Calculated properties

Ga2NiS5Sc [R3m] was studied in r²SCAN+rVV10, where its net moment equals 0.1 μB per atom.
Within r²SCAN+U, BNiO4Y [P-3m1] is found to have a net moment of 0.0 μB per atom.